Simulation summary

r2SCAN meta-GGA predicts that interstitial W in BN in F-43m has a Bader charge of the W atom in charge state +3 of 1.84 e, a Bader charge of the W atom in charge state +2 of 1.39 e, a Bader charge of the W atom in charge state +1 of 1.23 e, a Bader charge of the W atom in charge state 0 of 0.96 e and a Bader charge of the W atom in charge state -2 of 1.00 e.

r2SCAN meta-GGA predicts that a W substitutional on Al (W$_\text{Al}$) in α-Al$_{2}$O$_{3}$ (remark: this charge state isn't settled) has a Bader charge of the W atom in charge state +3 of 3.20 e, a Bader charge of the W atom in charge state +2 of 2.85 e, a Bader charge of the W atom in charge state +1 of 2.43 e, a Bader charge of the W atom in charge state 0 of 1.93 e, a Bader charge of the W atom in charge state -1 of 1.32 e and a Bader charge of the W atom in charge state -2 of 0.69 e.

r2SCAN meta-GGA predicts that a W substitutional on Sr (W$_\text{Sr}$) in cubic TiSrO$_{3}$ in Pm$\bar{3}$m, #221 has a Bader charge of the W atom in charge state +4 of 3.10 e and a Bader charge of the W atom in charge state +2 of 2.36 e.

r²SCAN+rVV10 gives a W substitutional on Hf (W$_\text{Hf}$) in 1T-HfS$_{2}$ a Bader charge of the W atom in charge state +2 of 1.99 e, a Bader charge of the W atom in charge state +1 of 1.88 e, a Bader charge of the W atom in charge state 0 of 1.73 e and a Bader charge of the W atom in charge state -1 of 1.54 e.